First-principles data

Task: estimate the r²SCAN result for a Ni2Co5(001) slab (C2/m, monoclinic) (10.8 Å thick layer).
Answer: electronic DOS in a window of about ±0.2 eV centered on the Fermi energy 0.826 states/eV per atom, near-EF spin polarization -65.09 % and maximum local spin moment 2.175 μB

Task: estimate the HSE result for InPdTb (P-62m, hexagonal).
Answer: electronic DOS in a window of about ±0.2 eV centered on the Fermi energy 0.451 states/eV per atom, near-EF spin polarization 1.43 % and maximum local spin moment 6.122 μB

Q: What does r2SCAN+SOC give for Sn3Pd2IrLa3 (P-62m, hexagonal)?
A: The electronic DOS in a window of about ±0.2 eV centered on the Fermi energy is 0.387 states/eV per atom.

Q: What does HSE give for Al3Cu2Rh (P-3m1, trigonal)?
A: The electronic DOS in a window of about ±0.2 eV centered on the Fermi energy is 0.181 states/eV per atom.

Task: estimate the HSE result for the (110) surface of Mg3Y4Ru2 (P2/m) (3.4 Å film).
Answer: electronic DOS in a window of about ±0.2 eV centered on the Fermi energy 0.603 states/eV per atom

Q: What does GGA-PBEsol give for the (11-20) surface of MgSc2O (R3m) (6.4 Å film)?
A: The electronic DOS in a window of about ±0.2 eV centered on the Fermi energy is 0.903 states/eV per atom.

Q: What does GGA-PBEsol give for the (10-10) surface of GdPdIn (P-62m) (19.7 Å film)?
A: The electronic DOS in a window of about ±0.2 eV centered on the Fermi energy is 0.894 states/eV per atom, the near-EF spin polarization is -14.58 % and the maximum local spin moment is 7.015 μB.

Q: What does r²SCAN give for a PtCo2(100) slab (Pnma, orthorhombic) (10.3 Å thick layer)?
A: The electronic DOS in a window of about ±0.2 eV centered on the Fermi energy is 0.741 states/eV per atom, the near-EF spin polarization is -65.28 % and the maximum local spin moment is 2.189 μB.

Q: What does GGA-PBEsol give for an Ir2Hf2Ca(100) slab (I4/mmm, tetragonal) (4.4 Å thick layer) (remark: doubtful)?
A: The electronic DOS in a window of about ±0.2 eV centered on the Fermi energy is 0.924 states/eV per atom.

Q: What does HSE12+SOC give for a RhIrGe4(110) slab (I4_1/amd, tetragonal) (8.3 Å thick layer)?
A: The electronic DOS in a window of about ±0.2 eV centered on the Fermi energy is 0.290 states/eV per atom.

Task: estimate the AM05 result for a Pd2P(111) slab (Fm-3m, cubic) (9.8 Å thick layer).
Answer: electronic DOS in a window of about ±0.2 eV centered on the Fermi energy 0.571 states/eV per atom

Task: estimate the HSE result for Cu2LaMg (P6_3/mmc, hexagonal).
Answer: electronic DOS in a window of about ±0.2 eV centered on the Fermi energy 0.617 states/eV per atom

Q: What does r²SCAN give for the (110) surface of GdAu2In (Fm-3m) (7.3 Å film)?
A: The electronic DOS in a window of about ±0.2 eV centered on the Fermi energy is 0.536 states/eV per atom, the near-EF spin polarization is -7.52 % and the maximum local spin moment is 6.860 μB.

Task: estimate the r2SCAN+rVV10 result for the (10-10) surface of CrRh5 (P-62m) (12.0 Å film).
Answer: electronic DOS in a window of about ±0.2 eV centered on the Fermi energy 1.362 states/eV per atom

Q: What does r2SCAN+rVV10 give for a ZnCuNiRh(110) slab (F-43m, cubic) (8.2 Å thick layer)?
A: The electronic DOS in a window of about ±0.2 eV centered on the Fermi energy is 0.845 states/eV per atom, the near-EF spin polarization is -58.34 % and the maximum local spin moment is 0.720 μB.

Task: estimate the SCAN+rVV10 result for a RhCa3Sr(001) slab (P-1, triclinic) (21.1 Å thick layer).
Answer: electronic DOS in a window of about ±0.2 eV centered on the Fermi energy 0.640 states/eV per atom

Q: What does r2SCAN-L give for NiAu4 (I4/m)?
A: The electronic DOS in a window of about ±0.2 eV centered on the Fermi energy is 0.480 states/eV per atom.

Q: What does HSE give for AuIn8 (I4/mmm)?
A: The electronic DOS in a window of about ±0.2 eV centered on the Fermi energy is 0.369 states/eV per atom.

Q: What does HSE12s give for the (110) surface of NbNi2Sn (Fm-3m) (13.0 Å film)?
A: The electronic DOS in a window of about ±0.2 eV centered on the Fermi energy is 0.424 states/eV per atom.

Q: What does LDA give for a (001) thin film of Pt2Rh (thickness ≈ 12 Å, Ir substituted for the outermost Pt)?
A: The electronic DOS in a window of about ±0.2 eV centered on the Fermi energy is 1.835 states/eV per atom.

Q: What does WC give for a CuBa2O4(001) slab (I4/mmm, tetragonal) (19.1 Å thick layer)?
A: The electronic DOS in a window of about ±0.2 eV centered on the Fermi energy is 0.718 states/eV per atom.

Task: estimate the LDA result for a NiPd2(100) slab (I4/mmm, tetragonal) (6.8 Å thick layer).
Answer: electronic DOS in a window of about ±0.2 eV centered on the Fermi energy 1.920 states/eV per atom, near-EF spin polarization -64.53 % and maximum local spin moment 0.923 μB

Q: What does HSE give for a Sn2Ag3Au4(110) slab (C2/m, monoclinic) (7.7 Å thick layer)?
A: The electronic DOS in a window of about ±0.2 eV centered on the Fermi energy is 0.259 states/eV per atom.

Q: What does BLYP give for a ScYLa2(11-20) slab (R3m, rhombohedral) (7.0 Å thick layer)?
A: The electronic DOS in a window of about ±0.2 eV centered on the Fermi energy is 1.725 states/eV per atom.

Task: estimate the LDA result for a CrCoP2(010) slab (P2_1/m, monoclinic) (6.1 Å thick layer).
Answer: electronic DOS in a window of about ±0.2 eV centered on the Fermi energy 0.945 states/eV per atom, near-EF spin polarization 8.22 % and maximum local spin moment 1.324 μB

Task: estimate the GGA-PBEsol result for NbTiHf2N4 (I-4m2, tetragonal).
Answer: electronic DOS in a window of about ±0.2 eV centered on the Fermi energy 0.406 states/eV per atom, isotropic shear modulus μ (Hill approximation) 168.5 GPa, E_VRH 424.6 GPa, single-crystal elastic constant C11 650.4 GPa, single-crystal elastic constant C12 118.4 GPa and single-crystal elastic constant C13 116.9 GPa

Task: estimate the BEEF-vdW result for a ScPo(11-20) slab (P6_3/mmc, hexagonal) (8.0 Å thick layer).
Answer: electronic DOS in a window of about ±0.2 eV centered on the Fermi energy 0.796 states/eV per atom

Q: What does GGA-PBEsol give for SrAu2Ag2 (I4/mmm)?
A: The electronic DOS in a window of about ±0.2 eV centered on the Fermi energy is 0.373 states/eV per atom.

Task: estimate the HSE result for the (10-10) surface of Zr3PtCu2Al3 (P-62m) (5.7 Å film).
Answer: electronic DOS in a window of about ±0.2 eV centered on the Fermi energy 0.669 states/eV per atom

Q: What does optB88-vdW give for Al3CuZr3Si2 (P-62m, hexagonal)?
A: The electronic DOS in a window of about ±0.2 eV centered on the Fermi energy is 0.372 states/eV per atom.

Q: What does SG4 give for a (010) film of NbMo4 (about 9 Å thick ({110} on the underlying cubic axes), with W for the outermost Mo)?
A: The electronic DOS in a window of about ±0.2 eV centered on the Fermi energy is 0.766 states/eV per atom.

Q: What does HSE give for an Au2RhBa5(100) slab (Pbam, orthorhombic) (9.0 Å thick layer)?
A: The electronic DOS in a window of about ±0.2 eV centered on the Fermi energy is 0.684 states/eV per atom.